Computed values

Crystal  Space group  System  Functional  Result
TbH3  Fm-3m  -  a constant relaxation time in r²SCAN with spin-orbit coupling  S (undoped, T = 300 K) -9 μV/K; Seebeck coefficient at room temperature and an electron concentration of 10²⁰ cm⁻³ in the constant relaxation time approximation -13 μV/K; thermopower at room temperature for hole doping of 10²⁰ cm⁻³ within the constant scattering time approximation -6 μV/K
Nb2BeBP  P-6m2  temperature: 300  a constant relaxation time in r²SCAN with spin-orbit coupling  S (undoped, T = 300 K) -5 μV/K
HoCuPF  P4/nmm  temperature: 300  a constant relaxation time in r²SCAN with spin-orbit coupling  S (undoped, T = 300 K) -35 μV/K
Li2TbAl  Fm-3m  temperature: 300  a constant relaxation time in PBEsol with spin-orbit coupling  S (undoped, T = 300 K) -10 μV/K
Bi2Sb2Se3  R-3m  temperature: 300  a constant relaxation time in r²SCAN with spin-orbit coupling  S (undoped, T = 300 K) -15 μV/K
CaMgPb  P4/nmm  temperature: 300  a constant relaxation time in PBE with spin-orbit coupling  S (undoped, T = 300 K) -6 μV/K
AuTe2Cl  Cmcm  temperature: 300  a constant relaxation time in r²SCAN with spin-orbit coupling  S (undoped, T = 300 K) -3 μV/K
HgO  F-43m  temperature: 300  a constant relaxation time in r²SCAN with spin-orbit coupling  S (undoped, T = 300 K) -15 μV/K
KLiCd2Bi2  P-3m1  temperature: 300  a constant relaxation time in r²SCAN with spin-orbit coupling  S (undoped, T = 300 K) -48 μV/K